{"compound": "InOF", "space_group": "Fddd", "system": "+6.75% shear strain between [100] and [010]", "method": "r²SCAN+rVV10", "remark": "without LO-TO splitting", "highest zone-center phonon frequency [cm-1]": 647}